Computed values

CsPtAtO6 (P312) | r2SCAN | density of states effective mass for electrons: 4.6 m_0 | conduction-band effective DOS at room temperature: 2.5e+20 cm^-3 | spacing of the two lowest CBs: 1.58 eV | effective mass (holes): 4.6 m_0 | hole DOS effective mass: 11 m_0 | 300 K effective density of valence-band states NV: 9.4e+20 cm^-3
C6H14O2S2 (P-1) | r2SCAN+rVV10 | density of states effective mass for electrons: 4.1 m_0 | conduction-band effective DOS at room temperature: 2.1e+20 cm^-3 | spacing of the two lowest CBs: 0.41 eV | effective mass (holes): 4.0 m_0 | hole DOS effective mass: 4.0 m_0 | 300 K effective density of valence-band states NV: 2e+20 cm^-3